First-principles data

GGA-PBEsol run on Sr3CaAg8 in Cm finished: energy of formation = -0.27 eV/atom
DFT-LDA run on PdPtTa2 in #65 finished: energy of formation = -0.51 eV/atom
PET-MAD-S 1.6 (machine-learned potential) run on In2AlGaSe4 in I-42m finished: energy of formation = -0.72 eV/atom
r²SCAN run on Hf2TaNb3N6 in R32 finished: energy of formation = -1.45 eV/atom
TM run on MoW2Ta2 in #107 finished: energy of formation = -0.13 eV/atom
PBEsol+D3(BJ) run on Cu2Al3 in P-3m1 finished: energy of formation = -0.14 eV/atom
PBEsol+D3 run on GaMg7 in #225 finished: energy of formation = -0.04 eV/atom
RPA@r²SCAN run on HfSrF6 in #225 finished: energy of formation = -4.03 eV/atom